DFT results

We ran DD-RSH-CAM on Sr on the Sb site (Sr_Sb) in BiSbTe₃ in P2/m (alloy with an ordered atomic arrangement) and found that its nearest-neighbor Sr-Te distance (charge state -1) is 3.24 Å and its distance of the Sr atom from the lattice site, charge -1 is 0.02 Å.